DFT results

When monoclinic CoGa15Si8Te8 (C2, monoclinic) is calculated with r2SCAN+rVV10, the calculated density is 4.86 g/cm3, the decomposition energy (negative if stable) is 112 meV/atom and the cohesion energy is 3.54 eV/atom.

We ran r²SCAN on orthorhombic MnFeCo6 (Amm2, orthorhombic) (remark: 58% if the elements aren't told apart) and found that its Wulff area fraction of the main facet family is 37 %.

When the (01-12) facet of rhombohedral silicon monotelluride (SiTe) (R3m, rhombohedral) is calculated with r2SCAN+rVV10, the surface energy is 0.40 J/m².

We ran r²SCAN on the tetragonal BaPd2Sb2 (103) surface (I4/mmm, tetragonal) and found that its electron work function is 3.65 eV.

We ran r²SCAN on a neutral Mn vacancy (VMn) in tetragonal MnCoAl2 (P4/mmm, tetragonal) and found that its total magnetic moment difference (cell with one vacancy minus perfect cell) is -2.7 μ_B.

When MgHgCd2S4 (I-42m) is calculated with HSE, the calculated minimum direct band gap is 2.21 eV and the calculated Eg^SOC is 2.20 eV.

When triclinic Cs2Cu3NiF10 (P-1, triclinic) is calculated with r2SCAN+U, the maximum on-site magnetic moment is 1.73 μ_B, the saturation magnetic polarisation Js is 0.05 T and the energy advantage of parallel spin alignment over the best alternative arrangement is -19 meV per magnetic atom.

When the (10-10) surface of Gd3Pd2In3 (P-62m) is calculated with r²SCAN, the surface energy is 1.16 J/m².

When the tetragonal La4Pb2Bi (301) surface (I-42d, tetragonal) is calculated with r2SCAN+rVV10, the surface energy is 0.98 J/m².

We ran r²SCAN on AgMg15Si16O48 (Cmm2) and found that its atomic volume is 8.2 Å^3/atom.

We ran r²SCAN on the orthorhombic Ti2Ge3 (150) surface (Cmce, orthorhombic) and found that its electron work function is 4.32 eV.

When full-Heusler ScNi2In is calculated with r²SCAN, the net magnetization is 0.00 Bohr magnetons per atom.